Calculated properties

[HSE06 on r²SCAN geometries] amorphous In-Ga-Zn oxide (In:Ga:Zn = 10:1:1), Zn atom (bonded to 4 O; 3.79 Å from the defect) at an O vacancy (charge 0; the missing O was bonded to 2 In and 1 Ga; nearest metals In at 1.7 Å, In at 1.8 Å, Ga at 2.2 Å, In at 3.6 Å and Zn at 3.8 Å) (remark: such values missed their lab check; a learned potential made the glass; it may ionize in a larger cell): ⁶⁷Zn quadrupole coupling constant (C_Q) = 30.9 MHz
[r²SCAN] amorphous InGaZnO_x (In/Ga/Zn molar ratio 1/3/2), Zn atom (bonded to 4 O; 2.93 Å from the defect) at interstitial H (charge +1; as a hydroxyl; nearest metals Ga at 2.4 Å, Zn at 2.5 Å, Zn at 2.8 Å, Zn at 2.9 Å and Zn at 2.9 Å) (remark: such values missed their lab check; a learned potential made the glass): ⁶⁷Zn quadrupole coupling constant (C_Q) = -17.9 MHz, EFG tensor asymmetry = 0.87
[r²SCAN] amorphous InGaZnO_x (In/Ga/Zn molar ratio 2/1/3), Zn atom (bonded to 4 O at 1.94 to 2.21 Å), defect-free, quenched sample 1 (remark: such values missed their lab check; a learned potential made the glass): ⁶⁷Zn quadrupole coupling constant (C_Q) = 28.0 MHz, EFG tensor asymmetry = 0.80
[LAK on r²SCAN geometries] amorphous InGaZnO4 (cooled at 270 K/ps), Zn atom (bonded to 4 O at 1.95 to 2.02 Å), defect-free, quenched sample 7 (remark: such values missed their lab check; a learned potential made the glass): ⁶⁷Zn quadrupole coupling constant (C_Q) = 10.2 MHz
[LAK on r²SCAN geometries] amorphous InGaZnO_x (In/Ga/Zn molar ratio 5/1/6), Zn atom (bonded to 4 O; 3.58 Å from the defect) at an O vacancy holding one H (charge +1; as H on metal; the missing O was bonded to 1 In, 1 Ga and 1 Zn; nearest metals Ga at 1.8 Å, Zn at 2.0 Å, In at 2.5 Å, Zn at 3.3 Å and In at 3.8 Å) (remark: such values missed their lab check; a learned potential made the glass): ⁶⁷Zn quadrupole coupling constant (C_Q) = 16.5 MHz
[LAK on r²SCAN geometries] amorphous InGaZnO_x (In/Ga/Zn molar ratio 3/1/2), Zn atom (bonded to 4 O at 1.91 to 2.09 Å), defect-free, quenched sample 7 (remark: such values missed their lab check; a learned potential made the glass; the sign means little, as η is near 1): ⁶⁷Zn quadrupole coupling constant (C_Q) = 22.8 MHz
[LAK on r²SCAN geometries] a-InZnO (In:Zn = 1:3), Zn atom (neighbours O at 1.93, 1.95 and 2.00 Å; H at 1.69 Å; nearest metal Zn at 2.85 Å; 1.69 Å from the defect) at an O vacancy holding one H (charge +1; as H on metal; the missing O was bonded to 2 In and 2 Zn; nearest metals Zn at 1.8 Å, In at 2.2 Å, In at 2.4 Å, Zn at 2.6 Å and Zn at 3.0 Å) (remark: such values missed their lab check; a learned potential made the glass): ⁶⁷Zn quadrupole coupling constant (C_Q) = -17.6 MHz, EFG tensor asymmetry = 0.18
[r²SCAN] amorphous InGaZnO_x (In/Ga/Zn molar ratio 1/1/2), Zn atom (bonded to 4 O; 2.47 Å from the defect) at an O vacancy holding two H (charge +2; as one H on metal and a hydroxyl; the missing O was bonded to 2 In and 2 Zn; nearest metals In at 2.0 Å, Zn at 2.5 Å, In at 2.8 Å, Zn at 3.1 Å and Zn at 3.5 Å) (remark: such values missed their lab check; a learned potential made the glass): ⁶⁷Zn quadrupole coupling constant (C_Q) = 23.1 MHz, EFG tensor asymmetry = 0.24
[HSE06 on r²SCAN geometries] amorphous InGaZnO_x (In/Ga/Zn molar ratio 1/1/4), Zn atom (bonded to 4 O; 1.92 Å from the defect) at an O vacancy (charge +2; the missing O was bonded to 1 In and 3 Zn; nearest metals Zn at 1.9 Å, Zn at 2.1 Å, In at 2.2 Å, Zn at 2.5 Å and Zn at 3.6 Å) (remark: such values missed their lab check; a learned potential made the glass): ⁶⁷Zn quadrupole coupling constant (C_Q) = 24.9 MHz
[r²SCAN] a-InZnO (In:Zn = 1:5), Zn atom (with a share of the trapped electrons; neighbours O at 2.04, 2.05 and 2.08 Å; nearest metal Zn at 2.70 Å; 1.51 Å from the defect) at an O vacancy (charge 0; the missing O was bonded to 4 Zn; nearest metals Zn at 1.5 Å, Zn at 1.8 Å, Zn at 2.0 Å, Zn at 2.4 Å and Zn at 3.2 Å) (remark: such values missed their lab check; a learned potential made the glass; the sign means little, as η is near 1): ⁶⁷Zn quadrupole coupling constant (C_Q) = -11.2 MHz, EFG tensor asymmetry = 0.85
[r²SCAN] amorphous Ga-Zn oxide (Ga:Zn = 1:5), Zn atom (bonded to 4 O at 1.93 to 2.11 Å) (the higher in coupling of 2 such), defect-free, quenched sample 1 (remark: such values missed their lab check; a learned potential made the glass): ⁶⁷Zn quadrupole coupling constant (C_Q) = 29.3 MHz, EFG tensor asymmetry = 0.48
[LAK on r²SCAN geometries] amorphous InGaZnO_x (In/Ga/Zn molar ratio 1/3/6), Zn atom (bonded to 5 O; 3.78 Å from the defect) at interstitial H (charge +1; as a hydroxyl; nearest metals Ga at 2.3 Å, Zn at 2.5 Å, In at 2.6 Å, In at 2.9 Å and Ga at 2.9 Å) (remark: such values missed their lab check; a learned potential made the glass): ⁶⁷Zn quadrupole coupling constant (C_Q) = 14.7 MHz
[r²SCAN] a-InZnO (In:Zn = 2:1), Zn atom (bonded to 4 O; 3.74 Å from the defect) at an O vacancy (charge 0; the missing O was bonded to 3 In; nearest metals In at 1.6 Å, In at 2.0 Å, In at 2.3 Å, In at 3.6 Å and In at 3.6 Å) (remark: such values missed their lab check; a learned potential made the glass; it may ionize in a larger cell): ⁶⁷Zn quadrupole coupling constant (C_Q) = -17.8 MHz, EFG tensor asymmetry = 0.60
[LAK on r²SCAN geometries] amorphous In-Ga-Zn oxide (In:Ga:Zn = 2:1:1), Zn atom (bonded to 4 O at 1.86 to 2.09 Å), defect-free, quenched sample 6 (remark: such values missed their lab check; a learned potential made the glass): ⁶⁷Zn quadrupole coupling constant (C_Q) = -36.7 MHz
[LAK on r²SCAN geometries] a-InZnO (In:Zn = 1:2), Zn atom (bonded to 4 O; 2.58 Å from the defect) at interstitial H (charge +1; as a hydroxyl; nearest metals Zn at 2.4 Å, Zn at 2.6 Å, Zn at 2.6 Å, In at 2.7 Å and In at 2.8 Å) (remark: such values missed their lab check; a learned potential made the glass): ⁶⁷Zn quadrupole coupling constant (C_Q) = 19.2 MHz
[LAK on r²SCAN geometries] a-InZnO (In:Zn = 1:1), Zn atom (bonded to 5 O; 2.51 Å from the defect) at interstitial H (charge +1; as a hydroxyl; nearest metals Zn at 2.2 Å, Zn at 2.4 Å, Zn at 2.5 Å, In at 2.6 Å and In at 2.7 Å) (remark: such values missed their lab check; a learned potential made the glass; includes a lasting rearrangement of the glass): ⁶⁷Zn quadrupole coupling constant (C_Q) = 11.9 MHz